With r2SCAN meta-GGA, we obtain for monoclinic O₁₀RuSn₂Sr₄(100) surface (P2₁/c, monoclinic) (remark: on (100), O next to Sr, H to O and Sr) a r2SCAN H₂O* dissociation barrier of 0.06 eV. Calculations on triclinic La₂S₈Sb₅Se₄Sr(100) surface (P1, triclinic) with r2SCAN meta-GGA (remark: on the S side of (100), O next to La, H to S) yield a r2SCAN H₂O* dissociation barrier of 0.80 eV, a DFT-r2SCAN transition-state energy for bond cleavage in H₂O of -0.09 eV and a r2SCAN dissociative adsorption energy of H₂O (adjacent fragments) of -0.90 eV. Calculations on rhombohedral NiPt(0001) surface (R3̄m, rhombohedral) with r2SCAN meta-GGA (remark: on the Ni side of (0001), next to Ni) yield a r2SCAN H₂O* dissociation barrier of 0.47 eV, a DFT-r2SCAN transition-state energy for bond cleavage in H₂O of -0.2 eV and a r2SCAN dissociative adsorption energy of H₂O (adjacent fragments) of -2.15 eV. Calculations on orthorhombic BCTaW(010) surface (Cmcm, orthorhombic) with r2SCAN meta-GGA (remark: on (010), O next to Ta, H to C and Ta) yield a r2SCAN H₂O* dissociation barrier of 0.50 eV and a DFT-r2SCAN transition-state energy for bond cleavage in H₂O of -0.35 eV. With r2SCAN meta-GGA, we obtain for monoclinic Au₁₂C₂₅V₃₆(001) surface (C2/m, monoclinic) (remark: on the first side of (001), next to Au) a r2SCAN H₂O* dissociation barrier of 1.80 eV, an Ea(H₂O(g) dissociative adsorption, r2SCAN) of 1.55 eV, a r2SCAN dissociative adsorption energy of H₂O (adjacent fragments) of 1.43 eV and a DFT-r2SCAN transition-state energy for bond cleavage in H₂O of 1.55 eV. With r2SCAN meta-GGA, we obtain for tetragonal ordered Co₃Ge₀.₅Si₀.₅(112) surface (P4/mmm, tetragonal) (remark: on (112), next to Co) a r2SCAN H₂O* dissociation barrier of 0.79 eV, an Ea(H₂O(g) dissociative adsorption, r2SCAN) of 0.37 eV, a r2SCAN dissociative adsorption energy of H₂O (adjacent fragments) of -1.04 eV and a DFT-r2SCAN transition-state energy for bond cleavage in H₂O of 0.37 eV. With r2SCAN meta-GGA, we obtain for the (100) surface of BaCa2Ru2O7 (Cmc21) (remark: on (100), O next to Ca, H to Ca and O) a r2SCAN H₂O* dissociation barrier of 0.07 eV and a DFT-r2SCAN transition-state energy for bond cleavage in H₂O of -1.06 eV. Calculations on monoclinic GaGe₃Ir₄(001) surface (Pm, monoclinic) with r2SCAN meta-GGA (remark: on the Ga side of (001), O next to Ga, H to Ir) yield a r2SCAN H₂O* dissociation barrier of 0.51 eV, a DFT-r2SCAN transition-state energy for bond cleavage in H₂O of -0.08 eV and a r2SCAN dissociative adsorption energy of H₂O (adjacent fragments) of -1.05 eV. Calculations on orthorhombic AlGdNi₄(110) surface (Cmmm, orthorhombic) with r2SCAN meta-GGA (remark: on the GdNi side of (110), O next to Gd, H to Ni) yield a r2SCAN H₂O* dissociation barrier of 0.09 eV and a DFT-r2SCAN transition-state energy for bond cleavage in H₂O of -0.73 eV. Calculations on the (100) surface of NbNi4IrCuTe2 (C2/m) with r2SCAN meta-GGA (remark: on (100), next to Ni) yield a r2SCAN H₂O* dissociation barrier of 1.77 eV, an Ea(H₂O(g) dissociative adsorption, r2SCAN) of 1.37 eV, a r2SCAN dissociative adsorption energy of H₂O (adjacent fragments) of 0.70 eV and a DFT-r2SCAN transition-state energy for bond cleavage in H₂O of 1.37 eV. Calculations on rhombohedral O₂SnV(0001) surface (R3̄m, rhombohedral) with r2SCAN meta-GGA (remark: on (0001), next to Sn) yield a r2SCAN H₂O* dissociation barrier of 1.49 eV, an Ea(H₂O(g) dissociative adsorption, r2SCAN) of 0.94 eV and a DFT-r2SCAN transition-state energy for bond cleavage in H₂O of 0.94 eV. Calculations on monoclinic BiO₆Re₂(100) surface (C2/c, monoclinic) with r2SCAN meta-GGA (remark: on (100), O next to Bi, H to O) yield a r2SCAN H₂O* dissociation barrier of 0.25 eV and a DFT-r2SCAN transition-state energy for bond cleavage in H₂O of -0.53 eV.